Simulation summary

With HSE06, we obtain for a cobalt-on-zinc substitution in ZnInGaO4 (IGZO) (R3m) (remark: this method missed its lab check) a lower limit of the stable charge states of 0.00 e.